DFT results

crystal	symmetry	system	method	average distance between Fe and its 13 nearest neighbours [Å]
Ni2RuFeV2Hf2	Pmm2	superlattice with 1/1 periodicity	r²SCAN	2.732